First-principles data

| Formula | Space group | System | Method | ¹⁷O quadrupole coupling constant [MHz] | Atomic spin population (Voronoi partitioning) [electrons] |
|---|---|---|---|---|---|
| alpha-Al2O3 | R-3c | Mg on Al's site next to Mg on Al's site, charge -1, spin 1/2, about C1 symmetry, nucleus: O with 3 Al at 1.84 to 1.92 Å and 1 Mg at 2.13 Å, 2.55 Å from the atom with the most spin | r²SCAN on HSE06 geometries | 3.32 | 0.058 |